Simulation summary

When NbRh2Al3 (P4/mmm) is calculated with PBEsol+DMFT, the max. long-lived d moment (PM state) is 0.030 μ_B, the largest instantaneous d-shell magnetic moment is 1.712 μ_B and the mass enhancement m*/m is 1.093.
When Ti6SeO5 (No. 189) ((10-10) biaxial strain, ε = -2%) is calculated with PBEsol+DMFT, the max. long-lived d moment (PM state) is 0.043 μ_B and the largest instantaneous d-shell magnetic moment is 1.486 μ_B.
We ran PBEsol+DMFT on HfZr2Rh6Ga3 (No. 71) (at 7.5 GPa) and found that its max. long-lived d moment (PM state) is 0.057 μ_B, its largest instantaneous d-shell magnetic moment is 1.203 μ_B and its mass enhancement m*/m is 1.051.
When MnPtCu2 (No. 139) (+4.5% strain along the [110] axis, no transverse cell relaxation) is calculated with PBEsol+DMFT, the max. long-lived d moment (PM state) is 3.863 μ_B and the largest instantaneous d-shell magnetic moment is 3.964 μ_B.
When TiRh4Al3 (No. 123) is calculated with PBEsol+DMFT, the max. long-lived d moment (PM state) is 0.085 μ_B, the largest instantaneous d-shell magnetic moment is 1.515 μ_B and the mass enhancement m*/m is 1.119.
When LuCoBN (No. 129) (with the lattice vectors of YCoBN) is calculated with PBEsol+DMFT, the max. long-lived d moment (PM state) is 0.106 μ_B, the largest instantaneous d-shell magnetic moment is 1.425 μ_B and the mass enhancement m*/m is 1.338.
When stannite Cu2CoGeSe4 (with the lattice vectors of Cu2CoSnSe4) is calculated with PBEsol+DMFT, the max. long-lived d moment (PM state) is 2.776 μ_B and the largest instantaneous d-shell magnetic moment is 2.840 μ_B.
When Ba2CuO2F2 (No. 139) (+3.6% [110]/[001] shear strain) is calculated with PBEsol+DMFT, the max. long-lived d moment (PM state) is 0.779 μ_B and the largest instantaneous d-shell magnetic moment is 0.910 μ_B.
We ran PBEsol+DMFT on Nd2Ru2GeSi (P4mm) (at 4 GPa) and found that its max. long-lived d moment (PM state) is 0.058 μ_B, its largest instantaneous d-shell magnetic moment is 1.455 μ_B and its mass enhancement m*/m is 1.049.
When Y4RuCo (I422) is calculated with PBEsol+DMFT, the max. long-lived d moment (PM state) is 0.156 μ_B, the largest instantaneous d-shell magnetic moment is 1.457 μ_B and the mass enhancement m*/m is 1.080.
We ran PBEsol+DMFT on CdZrNi2 (No. 123) and found that its max. long-lived d moment (PM state) is 0.068 μ_B, its largest instantaneous d-shell magnetic moment is 0.997 μ_B and its mass enhancement m*/m is 1.218.
When Fe2CoNiPd4P4 (No. 121) is calculated with PBEsol+DMFT, the max. long-lived d moment (PM state) is 0.158 μ_B, the largest instantaneous d-shell magnetic moment is 1.667 μ_B and the mass enhancement m*/m is 1.216.